With harmonic transition-state theory on optB88-vdW//rev-vdW-DF2, we obtain for RuCl2(CO)3* → RuCl2(CO)2* + CO* on RuAl(100) with Al termination and a CH3CH(CH2)CH3 precoverage of 1.9 per nm² (supercell area of 1.07 nm²) (remark: the same calculation in rev-vdW-DF2 missed its lab check on clean surfaces' barriers; may be too fast, as any rise to the separated fragments isn't counted) a log10 of the reactive sticking coefficient at 300 °C, neglecting site blocking by the layer of 0.0.
Calculations on the reaction Al(OH)* + F* + H2O(g) → Al(OH)2* + HF(g) at a top Al atom (originally bonded to 6 F) on α-AlF3(01-12) at its sixfold site (1.92 nm² cell) with ωB97M-V//r2SCAN+rVV10 (remark: not checked against measurements) yield a reaction energy of the ligand's uptake of 0.11 eV.
With r2SCAN + T-matrix and Boltzmann transport, we obtain for a Nb$_{\mathrm{Ga}}$ center in wurtzite GaN (charge state +1, 1 unpaired electron, free-carrier scattering neglected, directionally averaged) (remark: this method missed its lab check on dopants that give free carriers; the defect's scattering is probably a little low; leaves out scattering by the defect's spin or reorientation) a κ$_{ph}$ (T = 300 K, n$_{def}$ = 1 × 10¹⁷ cm⁻³) of 240 W/(m·K), a phonon thermal conductivity at room temperature and a defect density of 1 × 10¹⁸ cm⁻³ of 232 W/(m·K), a lattice thermal conductivity κ$_{l}$ (300 K, 1e19 defects/cm³) of 194 W/(m·K), a k$_{ph}$ (300 K, defect conc. 1e20 cm⁻³) of 103 W/(m·K) and a lattice thermal conductivity κ$_{L}$ (300 K, 1e21 defects/cm³) of 30.8 W/(m·K).
With BEEF-vdW on rescaled rev-vdW-DF2 geometries, we obtain for outward diffusion of Cl at the Al-terminated Al3Ti(110) surface (1.4 Cl atoms/nm², from its most stable site 2.15 to 5 Å deep to that on the surface) (remark: not checked against measurements; metastable, as a structure with a displaced host atom lies over 1 eV lower; the saddle leads to a state with a displaced host atom; not the effective barrier, as the route passes a lower minimum that would trap the atom) a saddle-point energy relative to the initial site, ZPE not included of 0.02 eV.
Calculations on CH$_{2}$CHCHCH$_{2}$/Rh(100) with rev-vdW-DF2 yield a shortest interfacial C–Rh bond, adsorbate C to surface Rh of 2.11 Å and a largest C-C bond length inside the adsorbate of 1.45 Å.
Calculations on the (F$_{\mathrm{i}}$–Be$_{\mathrm{Si}}$) defect complex in 4H-SiC (4H polytype, charge -1, C1 symmetry, local vibrational mode: the 2nd highest of 5) with RPBE at r2SCAN's lattice (remark: may lie within the host's longitudinal optical band) yield a vibrational frequency in the harmonic approximation of 975 cm-1.
Calculations on manganese diffusing by the vacancy mechanism in Mo$_{2}$C [Pbcn, no. 60] (replacing molybdenum, paired with a molybdenum vacancy, with a < c < b) with DFT-r2SCAN (remark: not checked against measurements; a lower path may be missing; activation energies built on it missed their lab check) yield a migration barrier E$_{m}$ (∥ [100]) of 2.58 eV, an upper bound on E$_{m}$ for in-plane migration in (010) of 2.70 eV, an upper limit on the migration energy for diffusion in all three dimensions of 2.73 eV and an energy of the highest solute–vacancy exchange transition state above the lowest-energy solute–vacancy pair of 1.77 eV.
With HISS, we obtain for a Si dangling bond back-bonded to three O atoms near the Si(001)/SiO$_{2}$ interface, model 2 (2.6 Å into the amorphous SiO2 from interface 1, total charge +1, reaction: Si-H → bare Si + H on a nearby anion) (remark: one path at one site in one model; the products have a lower arrangement; the same calculation in HSE06 missed its lab check) a relative energy of the final state, referenced to the neutral passivated site and a Si VBM hole of 2.96 eV.
Calculations on Sb on In's site in zinc-blende InP [F-43m] (net spin 1 μB at charge +1 and 0 μB at charge 0) with DD-r2SCAN (remark: such values missed their lab check) yield a vertical PL energy, conduction band electron captured by the defect at q = +1 of 0.11 eV, a vertical optical ionization energy, electron to the conduction band, initial charge state 0 of 0.49 eV, a classical (Franck-Condon) emission energy for radiative hole capture at charge 0 of 0.99 eV and a vertical optical transition energy for hole ionization at q = +1 of 1.37 eV.
With HSE06 on r2SCAN geometries, we obtain for an O atom (bonded to 2 In and 2 Ga at 1.94 to 2.21 Å) (the lower in coupling of 2 such) in non-crystalline In-Ga oxide of metal composition In:Ga = 1:1 (defect-free, melt-quenched sample 8) (remark: such values missed their lab check; a learned potential made the glass) a ¹⁷O quadrupolar coupling constant C_Q of 2.60 MHz.
With HISS, we obtain for an O vacancy with added NH near the interface of amorphous HfO2 on monolayer WS2 (1.1 Å into the amorphous HfO2 from interface 1) (remark: one site in one model; the defect moves or rebonds away from this site; a lower structure may be missing; the passivant doesn't stay bonded at the defect; not checked against measurements) a NH binding energy (positive = bound) vs. the free radical, charge state +2 before and after of 1.97 eV and a binding energy (positive if bound) relative to a free NH radical (Fermi level at the VBM of monolayer WS2) of 1.97 eV.
Calculations on a short-circuited Ru(0001)/HfO$_{2}$(111)/Ru(0001) capacitor with a polar Pca2_1 film (6 cation planes thick, hcp Ru strained to fit the film, abrupt single-domain model, polarization counted from cubic fluorite, with 1/2 O removed and 1/2 F added for each outermost cation at its top interface, polarized away from the top interface) with PBEsol with a finer k-mesh on r2SCAN+rVV10 geometries (remark: not checked against measurements; includes any change in the interface's reconstruction) yield an energy change from the stoichiometric interface (relative to O2 and F2 at 0 K, uncorrected) of 0.07 eV per O replaced.
Calculations on an O atom (neighbours Zn at 2.00 Å (which has 3 O), Zn at 2.04 Å (4 O), In at 2.12 Å (5 O), In at 2.17 Å (6 O); 2.07 Å from the defect) at an O vacancy holding one H (charge +1; as H on metal; the missing O was bonded to 3 In and 1 Zn; nearest metals In at 2.0 Å, In at 2.3 Å, Zn at 2.6 Å, In at 2.7 Å and In at 3.6 Å) in non-crystalline In-Zn oxide of metal composition In:Zn = 1:3 with HSE06 ΔSCF on r2SCAN geometries (remark: not checked against measurements; a learned potential made the glass; without the cell's charged background, about 0.2 eV higher per unit of positive charge) yield an O 1s chemical shift in binding energy, referenced to the average of all O sites in the defect-free film of 0.27 eV.
Calculations on Lu-doped m-ZrO$_{2}$ (P21/c), 6.25 cat% Lu, with 1.56% compensating O vacancies (lattice-matched to the polar phase's (001) plane under +2% biaxial strain, own minimum-energy orientation, cation disorder from a single Zr$_{30}$Lu$_{2}$O$_{63}$ SQS) with r2SCAN+rVV10 (remark: not checked against measurements) yield an energy above the polar Pca2_1 film of -59.9 meV per formula unit.
Calculations on Mg on C's site next to S on C's site in C [Fd-3m] (charge -1, spin 1/2, about Cs symmetry, nucleus: C with 3 C at 1.52 to 1.54 Å and 1 S at 1.71 Å, 1.71 Å from the atom with the most spin, mean of 2 alike) with r2SCAN on HSE06 geometries (remark: this charge is never the stable one; probably depends on the cell's size; in a test radical the isotropic part was over 25% off the all-electron value) yield a ¹³C isotropic hyperfine parameter a$_{iso}$ of 29.9 MHz and a ¹³C anisotropic hyperfine parameter b (A∥ = a + 2b) of 0.85 MHz.
With rev-vdW-DF2, we obtain for the reaction Ru(cymene)(chd)* → Ru(cyclo[C(CH(CH3)2)CHCHC(CH2)CHCH])(chd)* + H* on Ru(0001) precovered with 7.5 O per nm² (1.59 nm² cell, chd: 1,3-cyclohexadiene, cymene: p-cymene) a length of the breaking C-H bond in the transition state of 1.57 Å, a magnitude of the imaginary vibrational wavenumber at the saddle point, slab kept rigid of 945 cm-1, a net Bader charge of the adsorbate at the transition state of 0.24 e and an E$_{ZPE}$(TS) − E$_{ZPE}$(IS) of -0.19 eV.
With DFT-r2SCAN, we obtain for an O atom (bonded to 3 Ga; 3.00 Å from the defect) at interstitial H (charge +1; as a hydroxyl; nearest metals Ga at 2.4 Å, Ga at 2.4 Å, Ga at 2.8 Å, Ga at 3.0 Å and Ga at 3.3 Å) in amorphous Ga2O3 (remark: not checked against measurements; a learned potential made the glass; without the cell's charged background, about 0.2 eV higher per unit of positive charge; with the core hole its sign may differ) an initial-state O 1s core-level binding energy shift relative to the O average in the defect-free film of 1.07 eV and an initial-state O 1s core-level shift (CLS) from the same atom's binding energy in the pristine structure of 0.61 eV.
Calculations on gaseous Hf(N(CH3)2)3(CH3O) with ωB97X-D3(BJ) yield a molecular dipole moment of 0.39 D.
Calculations on an added bromine atom in amorphous Ta$_{2}$N (in one cell, at the highest saddle of the easiest endless path, with nearby atoms Ta 2.42, Ta 2.43, Ta 2.56, N 2.66, Ta 2.67, N 2.72, N 2.73, Ta 2.76, Ta 2.95 Å away, without zero-point energy) with DFT-r2SCAN (remark: not checked against measurements; an unconverged hop may be higher; for H in metallic glasses such barriers are mostly above the measured ones; a learned potential made the glass) yield an E$_{a}$,perm (per atom, vs. Br$_{2}$ gas) of 5.02 eV.
With rev-vdW-DF2, we obtain for the reaction Ti(CH3)* + H* → Ti* + CH4* on Si/Ti-terminated C54-TiSi2(131) (axes a < b < c) (remark: this method missed its lab check; the saddle is only one stage's, and another may be higher; DFT didn't follow the whole path) a barrier height from the separately adsorbed reactants of 0.88 eV.
With DFT-r2SCAN, we obtain for the (Ti$_{\mathrm{Zr}}$–Ga$_{\mathrm{Zr}}$) defect complex in monoclinic ZrO$_{2}$ [P2$_{1}$/c, no. 14] (in the q = -1 charge state) (remark: such values missed their lab check) an initial-state O 1s core-level binding-energy shift relative to the perfect crystal (single atom 3.1 Å from the defect center, lower value of the 2 inequivalent sites at that distance) of -0.41 eV, an initial-state chemical shift of the oxygen 1s binding energy, referenced to the perfect lattice, for the atom with the higher value of 2 distinct kinds lying 3.1 Å from the centre of the defect of 0.18 eV, an initial-state O 1s core-level binding-energy shift relative to the perfect crystal (single atom 3.8 Å from the defect center, lower value of the 2 inequivalent sites at that distance) of -0.18 eV, an initial-state chemical shift of the oxygen 1s binding energy, referenced to the perfect lattice, for the atom with the higher value of 2 distinct kinds lying 3.8 Å from the centre of the defect of -0.05 eV, an O 1s XPS binding energy shift from the pristine host (initial-state approximation, one atom 3.9 Å away from the defect center) of -0.21 eV and an O 1s XPS binding energy shift from the pristine host (initial-state approximation, one atom 4.4 Å away from the defect center) of -0.69 eV.
Calculations on Cl-doped Σ3 (112)[1-10] symmetric tilt grain boundary in bcc W (areal solute density 1/0.74 nm⁻²) with DFT-r2SCAN (remark: this method missed its lab check) yield a segregation energy at the preferred site with respect to the substitutional position in bulk W (negative = exothermic) of -0.87 eV.
With rev-vdW-DF2, we obtain for the reaction SiH2I2* → SiH2I* + I* on Co/Si-terminated CoSi(100) precovered with 0.6 iPr-dad per nm² (1.56 nm² cell, iPr-dad: 1,4-diisopropyl-1,4-diazabutadiene) (remark: this method missed its lab check on clean surfaces' barriers) a reverse reaction barrier with respect to separately adsorbed products of 0.81 eV and a transition-state level on the energy profile, with the gas-phase reactant as zero of -2.49 eV.
With B3LYP-D4/C-PCM with 12 explicit outer waters, we obtain for the aqueous species Bi(C$_{5}$H$_{7}$O$_{2}$)(OH)(H$_{2}$O)$_{2}$⁺ (roughly square pyramidal, singlet, ligand bound by 2 carbonyl O; ligand, in any protonation state: acetylacetonate) a mean interatomic distance from Bi to the ligand's carbonyl O of 2.308 Å, an average Bi–O(hydroxide) bond length of 2.138 Å, a mean Bi–O(H2O) bond length of 2.516 Å, a number of solute–H···OH₂ hydrogen bonds to the outer waters of 5 and a no. of H-bonds accepted from outer H₂O of 5.
With rev-vdW-DF2, we obtain for (CH3)2NNH2 adsorbed on Ir(111) already carrying 2.9 CH2CHCH2 adsorbates per square nanometre (supercell area of 1.03 nm²) (remark: this method missed its lab check on clean surfaces) an adsorption energy E$_{ads}$ (negative = bound) of -1.10 eV and a shift in adsorption energy vs. the clean surface (positive if weaker) of 0.74 eV.
With RPBE, we obtain for diffusion of the interstitial O along the coincidence interface of IrAl(110) with Ta-terminated WC-type TaN(0001) (commensurate 9:16 interface supercell, rotated 5.9°, TaN strained -0.4%/-4.2%) (remark: the same calculation in r2SCAN missed its lab check; an idealized interface) a defect segregation energy with respect to bulk IrAl (negative = bound) of -3.15 eV.
With r2SCAN+rVV10, we obtain for the band of the antisymmetric C-H stretch of CH3 bonded to Al (4 modes per cell) at the reacting site before the step O-H* + O-AlMe2* → (O)2AlMe* + CH4 (earlier: AlMe3 monomer binds at O-H and loses Me as CH4) on OH-terminated amorphous InGaZnO$_{4}$ (6.9 OH nm⁻²) (supercell cross-section 1.2 nm²) (remark: such values missed their lab check in r2SCAN+rVV10; one small patch, and a learned potential made the glass; noisy force constants) a harmonic wavenumber of the lowest mode in the band of 3055 cm-1 and a highest harmonic frequency in the band of 3067 cm-1.
With DFT-r2SCAN, we obtain for the (H$_{\mathrm{i}}$–V$_{\mathrm{As}}$) defect complex in ZB GaAs (charge +2, C3v symmetry, local vibrational mode: the highest of 2, mainly a stretch of Ga-H) a 1D anharmonic fundamental frequency along this mode of 1544 cm-1, an anharmonic first-overtone frequency of 2989 cm-1, an anharmonic v = 0 → 1 transition wavenumber on deuteration (H → D) of 1119 cm-1, an anharmonic H/D frequency ratio of 1.379 and a percentage change in wavenumber from harmonic to anharmonic of -6.0 %.
Calculations on B migration by the interstitial mechanism in Ti2CN [I41/amd] (in the slowest direction, along [001]) with r2SCAN+rVV10 + harmonic transition-state theory on rescaled r2SCAN geometries and vibrations (remark: not checked against measurements; most of the impurity would be trapped at vacancies, so a measured diffusivity would be lower) yield a log10 of the diffusion coefficient in m²/s at 100 °C of -23.0, a log10 of the diffusion coefficient in m²/s at 400 °C of -15.7, a log10 of the diffusion coefficient in m²/s at 800 °C of -12.3, an effective activation energy of diffusivity, −k$_{B}$ d(ln D)/d(1/T), at 400 °C of 1.22 eV and a common logarithm of the diffusion frequency factor D₀ in m²/s at 400 °C of -6.5.
With DFT-r2SCAN, we obtain for the 10 non-hydroxyl O atoms (those within 4 Å of the defect) at interstitial H (charge -1; as a hydroxyl; nearest metals Zn at 2.4 Å, Zn at 2.4 Å, Zn at 2.6 Å, Zn at 2.8 Å and In at 2.9 Å) in non-crystalline In-Zn oxide of metal composition In:Zn = 1:5 (remark: not checked against measurements; a learned potential made the glass; it may ionize in a larger cell; metals trap two of the electrons, and in HSE06 such forms are almost never as stable as charge +1; without the cell's charged background, about 0.2 eV higher per unit of positive charge) an average initial-state O 1s core-level binding energy shift relative to the same atoms in the defect-free structure of 0.06 eV.
Calculations on the (N$_{\mathrm{O}}$–In$_{\mathrm{Zn}}$) defect complex in wurtzite ZnO [P6$_{3}$mc, no. 186] (C3v-symmetric defect, net charge 0) with RPBE at r2SCAN's lattice yield a ⟨d(N–Zn)⟩ over 3 Zn neighbors of the defect N of 1.926 Å.
With RPBE at r2SCAN's lattice, we obtain for the (H$_{\mathrm{i}}$–Ti$_{\mathrm{Hf}}$) defect complex in ordered Hf$_{0.5}$Zr$_{0.5}$O$_{2}$ [Pc, no. 7] (polar orthorhombic phase, Hf and Zr in alternate (001) planes, charge -3, C1 symmetry, local vibrational mode: the 2nd highest of 3) a vibrational frequency in the harmonic approximation of 1349 cm-1.